Calculated properties

| Crystal | System | Theory | Remark | Zn 2p3/2 core-level binding energy (CLBE, from the surface's pre-adsorption vacuum level, aligned to one measured peak) [eV] |
|---|---|---|---|---|
| wurtzite ZnO(10-10) fluorinated to 11.9 F/nm² | surface Zn atom (bonded to 3 F and O, and to O of the adsorbate; 1.3 Å below the adsorbate-free surface's top heavy atom) beside reacted hexafluoroacetylacetone (enol) (split into C5HF6O2 (on Zn) and H (on O)), θ = 0.75 nm⁻² | r²SCAN ΔSCF on r²SCAN+rVV10 geometries | its lab check passed, but had no case like this; the surface is metastable, as it has a lower form; its calibration, in a metal, may not carry over; other products may be lower | 1028.32 |